DFT-HSE06 predicts that a neutral missing silicon atom in Ba2SiSe5 (Cm) (32-atom cell) (remark: doubtful: the cell, or its vacuum, may be too small for this result) has a theoretical widest gap near the Fermi level of 1.307 eV and a theoretical gap between filled and empty levels of 1.307 eV.
DFT-HSE06 predicts that a (11-20)-oriented surface of ZrNiAuAl (P-3m1) (10.6 Å film) has a density of states within about 0.2 eV of the Fermi level of 0.404 states/eV per atom.
DFT-HSE06 predicts that a (001)-cut slab of HfAg (about 13 Å thick, with Ti for the outermost Hf) (remark: doubtful) has a work function of 4.0 eV.
DFT-HSE06 gives a (10-11)-oriented surface of RuRh (P-3m1) (9.0 Å film) a theoretical band gap of 0.0 eV.